Simulation summary

With DFT-LDA, we obtain for trigonal Tl6AsPO8 [P3, No. 143] (remark: doubtful: it includes the strain energy of another functional's geometry) an E_mix (ref. Tl3PO4 and Tl3AsO4, both P63) of -0.489 meV/atom.